SnGeO4 in Cmmm, interstitial Ge
functional: DD-RSH-CAM
remark: further charges may be stable
transition level above valence band (+4/+2): 3.05 eV
transition level below conduction band (+4/+2): 1.21 eV
transition level above valence band (+2/+1): 4.19 eV
transition level below conduction band (+2/+1): 0.08 eV
transition level above valence band (+1/0): 4.25 eV
transition level below conduction band (+1/0): 0.02 eV

NaZnP in P4/nmm, #129, Zn-site vacancy (V_Zn)
functional: r2SCAN with HSE06 band edges
transition level above valence band (0/-1): 0.04 eV
transition level below conduction band (0/-1): 1.73 eV
transition level above valence band (-1/-2): 0.15 eV
transition level below conduction band (-1/-2): 1.62 eV

beta-Si3N4, B atom occupying a N lattice site (B_N), 2c site (1/3, 2/3, 0.25)
functional: r2SCAN with HSE06 band edges
transition level above valence band (-1/-2): 4.93 eV
transition level below conduction band (-1/-2): 0.84 eV

InGa3O6 in Cm, interstitial Ga
functional: DD-RSH-CAM
remark: further charges may be stable; The perfect crystal gains by a distortion that a defect or a carrier set off in another calculation, so it is probably unstable at 0 K, and these numbers are for the undistorted form
transition level above valence band (+3/+2): 4.51 eV
transition level below conduction band (+3/+2): 0.17 eV
transition level above valence band (+2/+1): 4.60 eV
transition level below conduction band (+2/+1): 0.08 eV
transition level above valence band (+1/0): 4.66 eV
transition level below conduction band (+1/0): 0.02 eV

4H-SiC, complex of a B atom occupying a Si lattice site and a S atom occupying a C lattice site (B_Si–S_C)
functional: r2SCAN
transition level above valence band (+1/0): 2.56 eV

half-Heusler TaRuSb, Sn atom occupying a Sb lattice site (Sn_Sb)
functional: r2SCAN with HSE06 band edges
transition level above valence band (0/-1): 0.01 eV
transition level below conduction band (0/-1): 1.28 eV

ferroelectric LiTaO3 in R3c, Cl on O's site
functional: HSE06
remark: further charges may be stable
transition level above valence band (+1/0): 5.10 eV
transition level below conduction band (+1/0): 0.30 eV

Sr2ZrO4 in Pbam, #55, Fe atom occupying a Zr lattice site (Fe_Zr)
functional: HSE06
remark: further charges may be stable
transition level above valence band (+1/0): 0.50 eV
transition level below conduction band (+1/0): 4.61 eV
transition level above valence band (0/-1): 1.42 eV
transition level below conduction band (0/-1): 3.69 eV
transition level above valence band (-1/-2): 3.27 eV
transition level below conduction band (-1/-2): 1.84 eV